Computed values

| Crystal | Space group | System | Theory | Remark | Result |
|---|---|---|---|---|---|
| hexagonal La2O3 | P-3m1 | +1.2% shear strain between [0001] and [1-100] | TASK | doubtful | hole conductivity effective mass (directional harmonic mean) 1.996 mₑ |
| RbLiIrF₆ | P312, no. 149 | - | SevenNet-0 (machine-learned potential) | - | compression modulus 26 GPa |